Simulation summary

When AlN:Er (16.7 cat%), layered hexagonal structure with the layers fixed flat (stress-free, one quasi-random Al40Er8N48 cell) is calculated with r2SCAN+rVV10 (remark: not checked against measurements), the a-axis lattice parameter is 3.392 Å and the c-axis length is 4.358 Å. We ran r2SCAN+rVV10 on a superlattice of alternating rutile TiO₂ and GeO₂ layers in the (001) orientation (2 and 2 cation planes in turn, stress-free, space group P-421m, the ideal rutile cell's axes a ≤ b) (remark: not checked against measurements) and found that its cell length a is 4.482 Å, its b-axis lattice constant is 4.482 Å, its cell length c is 2.935 Å and its V_cell/Z is 29.48 Å^3.